Q: What does r²SCAN on r²SCAN+rVV10 geometries give for the reaction Zr-O + NH3 → Zr-NH2 + H-O of one molecule with one Zr-O bond in glassy ZrSiO4 (for one 1.98 Å Zr–O bond chosen for its low-energy transition state, attacked Zr coordinated by 6 O, leaving O by 2 Zr, Zr–O–Zr angle 103°) (remark: not checked against measurements; a learned potential made the glass; other bonds change too; the search is unsure in glasses with a metal)?
A: The energy of the pre-reaction complex relative to the gas-phase molecule and the bare glass is -0.95 eV.

Q: What does r²SCAN+rVV10 give for the reaction Si-O + HBr → Si-Br + H-O of one molecule with one Si-O bond in glassy Si4O5N2 (at a typical Si–O–Si linkage of 117°, breaking bond 1.64 Å, target Si bonded to 3 O and 1 N, leaving O to 2 Si) (remark: not checked against measurements; a learned potential made the glass)?
A: The energy of the pre-reaction complex relative to the gas-phase molecule and the bare glass is 1.33 eV.